Simulation summary

According to PBE0-D3(BJ)//ωB97X-D3(BJ), the gas-phase reaction MoCl5 + SiF(OSiH3)3 → MoCl4F + SiCl(OSiH3)3 (second reactant: a molecular model of a fluoride; surface modeled: silica) (remark: not checked against measurements) has an activation enthalpy at 298 K (from separated reactants, doublet path) of 79.2 kJ/mol.